| Crystal | System | Theory | Remark | E^f (q = +1), H-passivated site as reference [eV] | E^f (q = 0), H-passivated site as reference [eV] | E^f (q = -1), H-passivated site as reference [eV] |
|---|---|---|---|---|---|---|
| In dangling bond (back-bonded to two As and one O) near the HfO2/In-terminated InAs(001) interface | 0.2 Å into the InAs from interface 1, the upper cation-terminated (001) face of InAs against HfO2, Fermi level at the VBM of InAs, against H2 molecules | DFT (r2SCAN) | one site in one model; not checked against measurements | -0.43 | 0.30 | 1.07 |
| dangling bond on a Ga atom back-bonded to two Sb and one O, near the interface between Al2O3 and GaSb(001) terminated by Ga | 0.0 Å into the GaSb from interface 1, the upper cation-terminated (001) face of GaSb against Al2O3, Fermi level at the VBM of GaSb, against H2 molecules | DFT (r2SCAN) | one site in one model; not checked against measurements | 0.47 | 0.60 | 0.73 |